Simulation summary

- ferroelectric orthorhombic HfO2, Zr_Hf–La_Hf complex, charge 0, spin 1/2, about C1 symmetry, nucleus: Hf with 7 O at 2.02 to 2.25 Å, 2.1 Å from the atom with the most spin: HSE (remark: a lower, rearranged state exists; the electron may be partly the host's own; the isotropic part lacks core polarization) hafnium-177 hyperfine interaction tensor eigenvalue closest to zero -23.4 MHz, ¹⁷⁷Hf HFC principal value Aii (second largest in magnitude) -25.1 MHz, ¹⁷⁷Hf principal hyperfine coupling constant (largest in magnitude) -26.9 MHz
- SiO2(101) (α-cristobalite, 4.9 single silanols/nm²), band of the twist of CH2 bonded to two C (the higher in wavenumber of 2 such; one mode per cell) at the reacting site after the step O-H* + Ir(MeCp)(chd) → O-Ir(chd)* + MeCpH (chd = 1,3-cyclohexadiene), cell area 1.6 nm²: r2SCAN+rVV10 (remark: the product may have lower forms) fraction of the band's vibrational character from the assigned motion 75 %